crystal, method, remark, result
one Au atom adsorbed on Si(111) with each topmost Si atom capped by a single H, transition-state theory on PBEsol, "the same calculation in r2SCAN+rVV10 missed its lab check on barriers; it has partly or wholly broken a bond of the surface; the prefactor is assumed, and may be tenfold off", rate per path of hopping in the easiest direction (25 °C) 1.3e+07 s⁻¹; rate per path of hopping in the easiest direction (100 °C) 2.3e+08 s⁻¹; rate per path of hopping in the easiest direction (250 °C) 6.3e+09 s⁻¹; rate per path of hopping in the easiest direction (400 °C) 4.3e+10 s⁻¹
single adatom of Mo on a one-layer-thick WS2 sheet, transition-state theory on r2SCAN+rVV10, "this method missed its lab check on barriers; functionals disagree on its spin; only a scale, as the barrier is under 3 kT", rate per path of hopping in the easiest direction (100 °C) 1.6e+11 s⁻¹; rate per path of hopping in the easiest direction (250 °C) 3.3e+11 s⁻¹; rate per path of hopping in the easiest direction (400 °C) 4.9e+11 s⁻¹
single hydrogen atom on the (111) face of platinum, transition-state theory on r2SCAN+rVV10, this method missed its lab check on barriers; the program warned about an electronic state, rate per path of hopping in the easiest direction (25 °C) 3.6e+11 s⁻¹
single Cu adatom on a pseudomorphic Cu monolayer on Ta(110), transition-state theory on PBEsol, "not checked against measurements; the adatom is metastable, as it's lower once it enters or rearranges the surface; the adatom is partly embedded, or the surface buckles under it; the added element's arrangement is assumed; the prefactor is assumed, and may be tenfold off; only a scale, as the barrier is under 3 kT", rate per path of hopping in the easiest direction (250 °C) 9.7e+11 s⁻¹; rate per path of hopping in the easiest direction (400 °C) 2.1e+12 s⁻¹
"a single Ni adatom on θ-TaN(0001), with a full layer of NH in the places of the next N", transition-state theory on RPBE with rev-vdW-DF2's prefactor, the same calculation in r2SCAN+rVV10 missed its lab check on barriers; an idealized termination, rate per path of hopping in the easiest direction (25 °C) 1400 s⁻¹; rate per path of hopping in the easiest direction (100 °C) 130000 s⁻¹; rate per path of hopping in the easiest direction (250 °C) 2.4e+07 s⁻¹; rate per path of hopping in the easiest direction (400 °C) 4.2e+08 s⁻¹
"Pt/α-Al2O3(0001) (single adatom, clean surface)", transition-state theory on HSE06//r2SCAN+rVV10 with r2SCAN+rVV10's prefactor, the same calculation in r2SCAN+rVV10 missed its lab check on barriers, rate per path of hopping in the easiest direction (25 °C) 880 s⁻¹; rate per path of hopping in the easiest direction (100 °C) 68000 s⁻¹; rate per path of hopping in the easiest direction (250 °C) 9.9e+06 s⁻¹; rate per path of hopping in the easiest direction (400 °C) 1.5e+08 s⁻¹
single chlorine atom on the (110) face of tungsten, transition-state theory on r2SCAN+rVV10, this method missed its lab check on barriers, rate per path of hopping in the easiest direction (25 °C) 8.1e+08 s⁻¹; rate per path of hopping in the easiest direction (100 °C) 4.5e+09 s⁻¹; rate per path of hopping in the easiest direction (250 °C) 3.2e+10 s⁻¹; rate per path of hopping in the easiest direction (400 °C) 9.4e+10 s⁻¹
a single Co adatom on Cu(111) with a quarter monolayer of S, transition-state theory on RPBE with r2SCAN+rVV10's prefactor, not checked against measurements; the added element's arrangement is assumed, rate per path of hopping in the easiest direction (25 °C) 400 s⁻¹; rate per path of hopping in the easiest direction (100 °C) 43000 s⁻¹; rate per path of hopping in the easiest direction (250 °C) 8.7e+06 s⁻¹; rate per path of hopping in the easiest direction (400 °C) 1.6e+08 s⁻¹
single gold adatom on a bare AlN(10-10) surface, transition-state theory on rev-vdW-DF2 with r2SCAN+rVV10's prefactor, the same calculation in r2SCAN+rVV10 missed its lab check on barriers, rate per path of hopping in the easiest direction (25 °C) 2.3e+06 s⁻¹; rate per path of hopping in the easiest direction (100 °C) 4.1e+07 s⁻¹; rate per path of hopping in the easiest direction (250 °C) 1.1e+09 s⁻¹; rate per path of hopping in the easiest direction (400 °C) 6.7e+09 s⁻¹
isolated Ir_ad on pseudomorphic Ir_2ML/Rh(111), transition-state theory on RPBE with PBEsol's prefactor, not checked against measurements; functionals disagree on its spin; the added element's arrangement is assumed, rate per path of hopping in the easiest direction (25 °C) 1e+07 s⁻¹; rate per path of hopping in the easiest direction (100 °C) 1.2e+08 s⁻¹; rate per path of hopping in the easiest direction (250 °C) 2e+09 s⁻¹; rate per path of hopping in the easiest direction (400 °C) 9.3e+09 s⁻¹
single ruthenium atom on the (100) face of niobium, transition-state theory on PBEsol with r2SCAN+rVV10's prefactor, the same calculation in r2SCAN+rVV10 missed its lab check on barriers, rate per path of hopping in the easiest direction (25 °C) 1.2e-12 s⁻¹; rate per path of hopping in the easiest direction (100 °C) 1e-07 s⁻¹; rate per path of hopping in the easiest direction (250 °C) 0.041 s⁻¹; rate per path of hopping in the easiest direction (400 °C) 53 s⁻¹
single Co adatom on a 1-ML pseudomorphic Rh overlayer on Ru(0001), transition-state theory on RPBE with r2SCAN+rVV10's prefactor, not checked against measurements; the added element's arrangement is assumed, rate per path of hopping in the easiest direction (25 °C) 2.8e+09 s⁻¹; rate per path of hopping in the easiest direction (100 °C) 1e+10 s⁻¹; rate per path of hopping in the easiest direction (250 °C) 4.5e+10 s⁻¹
single tantalum atom on the (110) face of molybdenum, transition-state theory on RPBE with r2SCAN+rVV10's prefactor, the same calculation in r2SCAN+rVV10 missed its lab check on barriers, rate per path of hopping in the easiest direction (25 °C) 3000 s⁻¹; rate per path of hopping in the easiest direction (100 °C) 160000 s⁻¹; rate per path of hopping in the easiest direction (250 °C) 1.6e+07 s⁻¹; rate per path of hopping in the easiest direction (400 °C) 2e+08 s⁻¹
a single Mo adatom on monolayer MoS2 under 1.5% of biaxial tension, transition-state theory on r2SCAN+rVV10, "this method missed its lab check on barriers; the adatom is metastable, as it's lower once it enters or rearranges the surface; assumes that the spin changes freely along the path", rate per path of hopping in the easiest direction (25 °C) 5.4e+07 s⁻¹; rate per path of hopping in the easiest direction (100 °C) 6.7e+08 s⁻¹; rate per path of hopping in the easiest direction (250 °C) 1.2e+10 s⁻¹; rate per path of hopping in the easiest direction (400 °C) 6e+10 s⁻¹
isolated Mo adatom on 2 ML of pseudomorphic Pt on Ir(111), transition-state theory on RPBE with r2SCAN+rVV10's prefactor, "not checked against measurements; functionals disagree on its spin; the added element's arrangement is assumed; only a scale, as the barrier is under 3 kT", rate per path of hopping in the easiest direction (400 °C) 1.9e+11 s⁻¹
single cobalt atom on the (111) face of silver, transition-state theory on RPBE with r2SCAN+rVV10's prefactor, "the same calculation in r2SCAN+rVV10 missed its lab check on barriers; only a scale, as the barrier is under 3 kT", rate per path of hopping in the easiest direction (25 °C) 3.3e+11 s⁻¹; rate per path of hopping in the easiest direction (100 °C) 4.8e+11 s⁻¹; rate per path of hopping in the easiest direction (250 °C) 7.3e+11 s⁻¹; rate per path of hopping in the easiest direction (400 °C) 9.2e+11 s⁻¹